compound & space group & theory & result \\
\hline
InGeSe3 & P-31m & vdW-DF3-opt2 & density 5.51 g/cm³; energy above competing phases -32 meV/atom \\
Mg2CdSe3 & Cc & r2SCAN & density 4.07 g/cm³; energy above competing phases 4 meV/atom; cohesive energy 3.24 eV/atom \\
B$_{16}$HfSc$_7$ & P6/mmm, hexagonal & r2SCAN & density 4.60 g/cm³; energy above competing phases 1 meV/atom; cohesive energy 6.48 eV/atom; states at Fermi level 0.27 per eV per atom \\
matsubaraite (O$_{22}$Si$_4$Sr$_4$Ti$_5$) & C2/m, monoclinic & r2SCAN & density 4.11 g/cm³; energy above competing phases -8 meV/atom; cohesive energy 6.51 eV/atom \\
Ti3CO2 & Fddd & r2SCAN & density 5.23 g/cm³; energy above competing phases 51 meV/atom; cohesive energy 6.75 eV/atom; states at Fermi level 0.40 per eV per atom \\
AlCTaTi & P$\bar{3}$m1, trigonal & r2SCAN & density 7.90 g/cm³; energy above competing phases 30 meV/atom; cohesive energy 6.66 eV/atom; states at Fermi level 0.24 per eV per atom \\
CuDyIn & P$\bar{6}$2m, hexagonal & r2SCAN & density 9.12 g/cm³; energy above competing phases -35 meV/atom; states at Fermi level 0.36 per eV per atom \\
HO$_3$PSn & Cc, monoclinic & r2SCAN+rVV10 & density 3.94 g/cm³; energy above competing phases 6 meV/atom; cohesive energy 4.65 eV/atom \\
Ca$_2$O$_8$Pt$_3$ & R$\bar{3}$m, rhombohedral & r2SCAN & density 7.67 g/cm³; energy above competing phases -19 meV/atom; cohesive energy 4.92 eV/atom \\
BaNi$_2$Sn$_2$ & P4/nmm, tetragonal & r2SCAN+rVV10 & density 7.50 g/cm³; energy above competing phases 86 meV/atom; cohesive energy 4.18 eV/atom; states at Fermi level 0.67 per eV per atom \\
InO$_3$Rh perovskite & - & r2SCAN & density 7.99 g/cm³; energy above competing phases 47 meV/atom; cohesive energy 4.58 eV/atom \\
S$_3$SbSc & P2$_1$/m, monoclinic & r2SCAN+rVV10 & density 3.42 g/cm³; energy above competing phases 53 meV/atom; cohesive energy 4.46 eV/atom \\